AlRhTi in P3m1, no. 156
functional: MACE-MPA-0 (machine-learned potential)
remark: without LO-TO splitting
highest optical phonon frequency at Γ: 274 cm-1